First-principles data

RPBE run on Ni, Ti–vacancy pair moving on the Ni sublattice, path: the lowest for long-range travel (remark: this method missed its lab check) finished: activation energy for migration under hydrostatic strain, volume change -1.5% = 1.079 eV, activation energy for migration under hydrostatic strain, volume change +1.5% = 1.010 eV, E_m at -2% biaxial (111) in-plane strain, most favourable orientation = 1.098 eV, E_m at +2% biaxial (111) in-plane strain, most favourable orientation = 0.983 eV, minimum hopping barrier among orientations at ε = -1% under uniaxial stress σ ∥ [100] = 1.007 eV, minimum hopping barrier among orientations at ε = +1% under uniaxial stress σ ∥ [100] = 0.982 eV
r2SCAN meta-GGA run on Si₂N₂O (Cmc2₁), migration of the Cr interstitial, path: the lowest for long-range travel along one line, charge +1 (remark: the supercell may bias an open shell's anisotropy; not checked against measurements) finished: activation energy for migration under hydrostatic strain, volume change -1.5% = 0.409 eV, activation energy for migration under hydrostatic strain, volume change +1.5% = 0.256 eV, hopping barrier for (001) biaxial strain of -2% = 0.538 eV, hopping barrier for (001) biaxial strain of +2% = 0.181 eV, migration barrier E_m, uniaxially stressed along [100] to -1% strain = 0.331 eV, migration barrier E_m, uniaxially stressed along [100] to +1% strain = 0.328 eV
r2SCAN meta-GGA run on zinc blende BAs, migration of the Cr interstitial, path: the lowest for long-range travel, charge +1 (remark: not checked against measurements) finished: activation energy for migration under hydrostatic strain, volume change -1.5% = 1.766 eV, activation energy for migration under hydrostatic strain, volume change +1.5% = 1.634 eV, E_m at -2% biaxial (001) in-plane strain, most favourable orientation = 1.833 eV, E_m at +2% biaxial (001) in-plane strain, most favourable orientation = 1.562 eV, minimum hopping barrier among orientations at ε = -1% under uniaxial stress σ ∥ [110] = 1.692 eV, minimum hopping barrier among orientations at ε = +1% under uniaxial stress σ ∥ [110] = 1.629 eV
r2SCAN meta-GGA run on GaP, Zn–vacancy pair moving on the Ga sublattice, path: the lowest for long-range travel, charge -4 (remark: the pair may not be bound; a rival form or path lies close; not checked against measurements) finished: activation energy for migration under hydrostatic strain, volume change -1.5% = 2.036 eV, activation energy for migration under hydrostatic strain, volume change +1.5% = 2.027 eV, E_m at -2% biaxial (001) in-plane strain, most favourable orientation = 1.852 eV, E_m at +2% biaxial (001) in-plane strain, most favourable orientation = 1.893 eV, minimum hopping barrier among orientations at ε = -1% under uniaxial stress σ ∥ [110] = 1.973 eV, minimum hopping barrier among orientations at ε = +1% under uniaxial stress σ ∥ [110] = 2.003 eV
r2SCAN meta-GGA run on anatase (TiO₂), migration of the Ag interstitial, path: the lowest for long-range travel, charge +2 (remark: the supercell may bias an open shell's anisotropy; not checked against measurements) finished: activation energy for migration under hydrostatic strain, volume change -1.5% = 1.082 eV, activation energy for migration under hydrostatic strain, volume change +1.5% = 0.924 eV, hopping barrier for (001) biaxial strain of -2% = 0.893 eV, hopping barrier for (001) biaxial strain of +2% = 1.054 eV, minimum hopping barrier among orientations at ε = -1% under uniaxial stress σ ∥ [100] = 0.874 eV, minimum hopping barrier among orientations at ε = +1% under uniaxial stress σ ∥ [100] = 0.912 eV
r2SCAN meta-GGA run on cubic Y2O3 (Ia-3), K migration by the interstitial mechanism, path: the lowest for long-range travel, charge +1 (remark: not checked against measurements) finished: activation energy for migration under hydrostatic strain, volume change -1.5% = 1.660 eV, activation energy for migration under hydrostatic strain, volume change +1.5% = 1.517 eV, E_m at -2% biaxial (001) in-plane strain, most favourable orientation = 1.555 eV, E_m at +2% biaxial (001) in-plane strain, most favourable orientation = 1.302 eV, minimum hopping barrier among orientations at ε = -1% under uniaxial stress σ ∥ [110] = 1.520 eV, minimum hopping barrier among orientations at ε = +1% under uniaxial stress σ ∥ [110] = 1.501 eV
r2SCAN meta-GGA run on monoclinic ZrO₂ (P2₁/c), migration of the Co interstitial, path: the lowest for long-range travel within one plane, charge +3 (remark: a change of spin could lower the barrier; a rival form or path lies close; the supercell may bias an open shell's anisotropy; a doubtful electronic state; not checked against measurements) finished: activation energy for migration under hydrostatic strain, volume change -1.5% = 3.474 eV, activation energy for migration under hydrostatic strain, volume change +1.5% = 2.890 eV, hopping barrier for (001) biaxial strain of -2% = 3.070 eV, hopping barrier for (001) biaxial strain of +2% = 3.231 eV, migration barrier E_m, uniaxially stressed along [100] to -1% strain = 3.259 eV, migration barrier E_m, uniaxially stressed along [100] to +1% strain = 3.111 eV